Computed values

Y4Pd2Ag (R-3m), (10-11) surface, 12.6 Å film
functional: HSE06
remark: doubtful: it includes the strain energy of another functional's geometry
surface formation energy: 1.07 J/m^2

Cu2YLa (Fm-3m, no. 225), (110) facet, 9.9 Å thin film
functional: PBEsol
surface formation energy: 0.96 J/m^2